DFT results

Experimentally, SnO2 (P42/mnm) has an electron mass of 0.3 m_e (density-of-states). SnO2 [P-3m1] was studied in optB88-vdW, where its electron effective mass equals 0.24 m_e.
Cd2 Mg1 S1 Se2 [Cmc2_1, orthorhombic] was studied in DFT (r2SCAN), where its electron effective mass equals 0.17 m_e.
Within hybrid DFT (HSE06), Ag1 Cl4 Cu2 Li1 [I-4, tetragonal] is found to have an electron effective mass of 0.38 m_e.
Cl2 Cs2 F4 Ti1 [C2/m, monoclinic] was studied in DFT-PBEsol (remark: doubtful), where its electron effective mass equals 8.09 m_e.
Br1 Cl1 Fr5 I3 [Cm, monoclinic] was studied in DFT (r2SCAN), where its electron effective mass equals 0.34 m_e.
Within DFT (r2SCAN), O4 Si1 Ti1 [P-42_1m, tetragonal] is found to have an electron effective mass of 2.28 m_e.
Within MVS, Na2Li2MgZnTe4 [Cm] is found to have an electron effective mass of 0.26 m_e.
Within DFT (r2SCAN), Br4 Nb1 O1 Tl1 [C2, monoclinic] is found to have an electron effective mass of 0.95 m_e.
ordered MoS0.6Se1.4 [Cm, monoclinic] was studied in DFT (LDA) (remark: doubtful), where its electron effective mass equals 0.63 m_e.
Within DFT (r2SCAN), Cr1 Cs1 H6 Mg1 Rb1 [P3m1, trigonal] is found to have an electron effective mass of 1.50 m_e.
Within HSE06+D3, a two-dimensional (2D) nanosheet of Cd1 P1 S1 Se2 [C2/m, monoclinic] (2-layer stack) is found to have an electron effective mass of 0.20 m_e.
Co1 Cs3 H6 [Fm-3m, cubic] was studied in DFT-PBEsol, where its electron effective mass equals 0.56 m_e.
Within DFT (LDA), Al1 Ba1 H1 Sn1 [P3m1, trigonal] is found to have an electron effective mass of 0.33 m_e.
Ba2In2O5 [C2/m] was studied in SCAN, where its electron effective mass equals 0.32 m_e.
Ba2Y2O5 [C2/m] was studied in DFT-PBEsol, where its electron effective mass equals 0.68 m_e.
A two-dimensional (2D) nanosheet of At2 Pb1 [R-3m, rhombohedral] (1 layer thick) was studied in hybrid DFT (HSE06), where its electron effective mass equals 0.20 m_e.
Ba3 Br5 P1 Sr1 [Imm2, orthorhombic] was studied in DFT-PBEsol, where its electron effective mass equals 0.49 m_e.
Within SG4, ZnMoN2 [P63/mmc] (remark: doubtful: the gap is so narrow that the bands may be inverted) is found to have an electron effective mass of 0.51 m_e.
Within DFT-PBEsol, Al3 B2 N5 [Imm2, orthorhombic] (remark: doubtful) is found to have an electron effective mass of 0.40 m_e.
Bi2 Ge1 Si1 Te6 [P31m, trigonal] was studied in BEEF-vdW, where its electron effective mass equals 0.13 m_e.
Within DFT (r2SCAN), Cs2 Sn1 Te4 Zn1 [I-42m, tetragonal] is found to have an electron effective mass of 0.44 m_e.
A two-dimensional (2D) nanosheet of Bi1 F1 Se2 Sr1 [P4/nmm, tetragonal] (1 layer thick) was studied in rVV10, where its electron effective mass equals 0.13 m_e.
Cu1 Mg1 P2 Y1 [P3m1, trigonal] was studied in DFT (r2SCAN), where its electron effective mass equals 0.45 m_e.
Within TM, Hf1 S6 Sn1 Ti1 [Cm, monoclinic] is found to have an electron effective mass of 0.71 m_e.
Within DFT (r2SCAN), Au1 Co1 Na2 O4 [Amm2, orthorhombic] (remark: not the ground state) is found to have an electron effective mass of 3.65 m_e.
Within SOGGA, LaBrI2 [P21/m] is found to have an electron effective mass of 2.24 m_e.
Within HISS, a two-dimensional (2D) nanosheet of H2 O6 P2 Zr1 [P-3, trigonal] (1 layer thick) is found to have an electron effective mass of 1.02 m_e.
Within PBEsol+D3(BJ), Cs3 K1 Na4 Se2 Te2 [I4mm, tetragonal] is found to have an electron effective mass of 0.23 m_e.
Within DFT-PBEsol, Na4MoN2SO [P1] is found to have an electron effective mass of 1.24 m_e.
KMgSbBr4Cl2 [C2] was studied in DFT-PBEsol (remark: doubtful), where its electron effective mass equals 1.02 m_e.
Within DFT (r2SCAN), BeZn2Te2Se [Cm] is found to have an electron effective mass of 0.18 m_e.
Br1 Co1 Te1 [C2/m, monoclinic] was studied in optPBE-vdW (remark: doubtful), where its electron effective mass equals 0.54 m_e.